Calculated properties

When Ga_Zr-Y_Zr in baddeleyite (zirconia) (charge -2, atom: Y with 7 O at 2.17 to 2.41 Å, part of the defect) is calculated with HSE06 ΔSCF on r2SCAN geometries (remark: such values missed their lab check, which had only other elements), the core-level Y 3d binding-energy shift (relative to Y on Zr's site at charge -1) is 0.04 eV. We ran r2SCAN ΔSCF on Al on Y's site next to interstitial H in cubic Y2O3 [Ia-3] (charge +1, on the Y site with 6 O at 2.25 to 2.33 Å, atom: Y with 6 O at 2.22 to 2.46 Å, 4.0 Å from the defect) (remark: such values missed their lab check, which had only other elements) and found that its core-level Y 3d binding-energy shift (relative to the same site in the perfect crystal) is 0.56 eV, its core-level Y 3d binding-energy shift (relative to the mean over Y's sites in the perfect crystal) is 0.53 eV, its initial-state part of the Y 3d shift (relative to the same site in the perfect crystal) is 0.57 eV and its final-state (screening) part of the Y 3d shift (relative to the same site in the perfect crystal) is -0.01 eV. When Y_Hf-H_i in ordered Hf0.5Zr0.5O2 [Pc, No. 7] (polar orthorhombic phase, Hf and Zr in alternate (001) planes, charge -2, atom: Y with 7 O at 2.23 to 2.43 Å and 1 H at 2.38 Å, part of the defect) is calculated with PBEsol ΔSCF on r2SCAN geometries (remark: such values missed their lab check, which had only other elements), the core-level Y 3d binding-energy shift (relative to Y on Hf's site at charge -1) is 0.08 eV.